DFT results

CaRuO₄F (No. 12)
functional: HSE
net spin moment: 0.14 Bohr magnetons per atom

gamma-Mg₂GeO₄, +3.6% strain along [001], no Poisson relaxation
functional: HSE
calculated electronic band gap: 4.92 eV
lab value: Mg2GeO4 (spinel, Fd-3m): optical gap 5.1 eV (film, spectroscopic ellipsometry)

Cs₂SnCl₄I₂ (No. 139)
functional: PET-OMat-S+D3(BJ) (machine-learned potential)
ΔHf: -1.64 eV atom⁻¹

CsK₂H₂F (No. 71)
functional: GGA-PBEsol
mean atomic volume: 24.3 Å3/atom

Pt4Pd3Si (I4/mmm), +2.25% shear strain between [110] and [001]
functional: GGA-PBEsol
DOS within ~0.2 eV of EF: 0.993 states/eV per atom
energy difference ΔE with respect to the unstrained lattice: 1.989 meV per atom
shear stress: 1.989 GPa

Ga4CO4 (I-4), +0.5% uniaxial strain along [110]
functional: r²SCAN
calculated electronic band gap: 2.58 eV

ScAgSe₂ (No. 164), at a pressure of 1 GPa
functional: GLLB-SC
calculated lowest direct band-gap energy E_dir: 2.031 eV

YCuSSe (No. 35)
functional: GGA-PBEsol
remark: doubtful
εs: 21.6